Calculations on boron interstitial at the Lomer edge dislocation in elemental silicon (Si) [No. 227] (Burgers vector 1/2⟨110⟩, line along ⟨110⟩, glide plane (001), core structure: 5/7 ring, one defect per 15.4 Å of line) with HSE06 on r2SCAN geometries (remark: the same calculation in r2SCAN missed its lab check; the crystal between the cell's cores is strongly sheared) yield a defect–dislocation interaction energy, attraction counted as positive, Fermi energy 0.23 eV above the valence band edge of 1.12 eV and a defect–dislocation interaction energy, attraction counted as positive, Fermi energy 0.93 eV above the valence band edge of 2.29 eV. With detailed balance with unit sticking on rev-vdW-DF2, we obtain for AlCpCl2 adsorbed on Al-terminated RuAl(100) (remark: this method missed its lab check on binding energies) a desorption rate constant at 200 °C, log10(k/s⁻¹) of -7.8, a desorption rate constant at 300 °C, log10(k/s⁻¹) of -3.3 and a desorption rate constant at 400 °C, log10(k/s⁻¹) of -0.3. Calculations on an O atom (bonded to 2 Ga and 1 Zn; 3.09 Å from the defect) at interstitial H (charge -1; as H on metal; nearest metals Ga at 1.5 Å, Zn at 2.5 Å, In at 2.6 Å, Zn at 2.9 Å and In at 3.3 Å) in amorphous InGaZnO4 (cooled at 270 K/ps) with r²SCAN (remark: not checked against measurements; a learned potential made the glass; usually not the lowest form at this charge; without the cell's charged background, about 0.2 eV higher per unit of positive charge; with the core hole its sign may differ) yield an O 1s binding energy shift in the initial-state approximation, relative to the O mean in the pristine film of 0.10 eV and an O 1s binding energy shift in the initial-state approximation, relative to the same atom without the defect of 0.08 eV. Calculations on CrB-type strontium monosilicide (structure optimized with r2SCAN, axes chosen so that b > a > c) with r2SCAN + Boltzmann transport with a constant relaxation time (remark: this method missed its lab check on Hall coefficients for a constant mean free path; the mean Hall coefficient's sign depends on the scattering that is assumed; so anisotropic that a polycrystal's value can lie far from the mean) yield an initial slope dρ_H/dB of the ordinary Hall resistivity for B ∥ a at 295 K (negative if electron-like) of -12.6 ×10⁻¹⁰ m³/C, an ordinary R<sub>H</sub> at 295 K (H ∥ b, low-field limit, negative if electron-like) of 32.7 ×10⁻¹⁰ m³/C, an ordinary Hall coefficient R<sub>0</sub> in the low-field limit (T = 295 K, H ∥ c, negative for electrons) of 7.11 ×10⁻¹⁰ m³/C and an ordinary Hall effect (OHE) coefficient averaged over orientations at 295 K (weak field, negative for electrons) of 9.06 ×10⁻¹⁰ m³/C. Calculations on the oxygen self-interstitial in alpha-aluminum(III) oxide (charge -2, C2 symmetry, atom: the defect's O, with 4 Al and 3 O as neighbours) with r²SCAN yield a largest principal self-force constant with all other atoms frozen of 34.1 eV/Å², a second-largest eigenvalue of the single-atom Hessian (all other atoms frozen) of 20.6 eV/Å² and a smallest eigenvalue of the on-site force-constant matrix with all other atoms held fixed of 18.2 eV/Å². Calculations on the reaction Co(acac)3* → Co(acac)2* + acac* on Si-terminated CoSi2(111) (acac: acetylacetonate) with RPBE//rev-vdW-DF2 (remark: DFT didn't follow the whole path; the reactant is unbound in this method, so this means little) yield an activation energy from the adsorbed reactant of 0.05 eV. Calculations on an unsupported (211) nanosheet comprising 5 cationic layers of antipolar Pbca-HfO<sub>2</sub> (indexed with a = 10.0 Å, b = 5.2 Å, c = 5.0 Å, no adsorbates) with r2SCAN+rVV10 (remark: not checked against measurements) yield a d_1,2 (cation layers numbered from the surface, mean of both surfaces) of 2.941 angstrom and a d_2,3 (cation layers numbered from the surface, mean of both surfaces) of 2.936 angstrom. Calculations on an In atom (bonded to 5 O; 2.61 Å from the defect) at an O vacancy holding one H (charge +1; as H on metal; the missing O was bonded to 1 In, 2 Ga and 1 Zn; nearest metals Ga at 1.8 Å, Zn at 2.0 Å, Ga at 2.3 Å, In at 2.6 Å and In at 3.3 Å) in amorphous indium gallium zinc oxide with an atomic ratio of In:Ga:Zn = 2:1:3 with LAK on r2SCAN geometries (remark: such values missed their lab check, which had only other elements; a learned potential made the glass) yield a ¹¹⁵In C_Q of 252 MHz. With r²SCAN, we obtain for a hydrogen substitutional on phosphorus in c-boron monophosphide a nearest-neighbour H–B distance, charge state +1 of 1.23 angstrom, a displacement of H from the lattice site in charge state +1 of 0.74 angstrom, a nearest-neighbour H–B distance, charge state -1 of 1.19 angstrom and a displacement of H from the lattice site in charge state -1 of 0.85 angstrom. Calculations on the GeH⁻ + Br dissociation channel of electron attachment to an isolated GeHBr molecule with CCSD(T)//ωB97X-D3(BJ) (remark: not checked against measurements) yield an E<sub>th</sub> (thermochemical, 0 K) of 2.24 eV. Calculations on the electron-attachment-induced fragmentation of vapor-phase MnCl(CO)4 into Mn(CO)4⁻ and neutral Cl with B2GP-PLYP-D3(BJ)//ωB97X-D3(BJ) (remark: not checked against measurements; the double hybrid and the other functionals disagree) yield an E<sub>th</sub> (thermochemical, 0 K) of 0.40 eV. With r²SCAN, we obtain for Sn on Ir's site at the intrinsic stacking fault on (111) in Ir [Fm-3m] (remark: not checked against measurements) a segregation energy at the site closest to the fault plane (negative = bound) of -0.294 eV.